DFT results

Compound  Symmetry  Case  Functional  Remark  Magnetization M [Bohr magnetons per atom]
MnZr2B4  Immm  -  r2SCAN+rVV10  -  0.37
PtMn3  Pm-3m  -  r2SCAN+SOC  -  2.36
Pd3NiCo4Si4  I-42m  -  DFT-PBEsol  -  0.14
GaNi2Fe2  R-3m  using the Fe2Ni2Al cell parameters  HSE12s  -  1.68
Tl2MoNaF6  Fm-3m  -  DFT-r2SCAN  -  0.30
CrFePt2  I-4m2  -  DFT-r2SCAN  -  0.05
GaAuCoTi  I-4m2  under 4 GPa  DFT-r2SCAN  -  0.28
Al3MnTiHf2  P6mm  uniaxial strain ∥ [11-20]: +2%  WC  -  0.25
Ga2Mn2YC  P4/mmm  -  r2SCAN+rVV10  -  0.89
Mn2ZrO6  P-31m  under 7.5 GPa  DFT (LDA)  not the ground state  0.67
Ta2Ti2CrVC6  C2  -  DFT-r2SCAN  doubtful  0.10
NiPt2Co  P2/m  -1.2% (001) biaxial strain  DFT (LDA)  -  0.75
Al3AgTi2  R-3m  -  DFT (LDA)  -  0.00
AgNiTi2  P4/mmm  using the Sc2NiAg cell parameters  vdW-DF-cx  -  0.40
ScTiCo4Al2  P4/mmm  -  WC  -  0.05
VPt2S6  C2/m  on the lattice of SnPt2S6  DFT-r2SCAN  -  0.12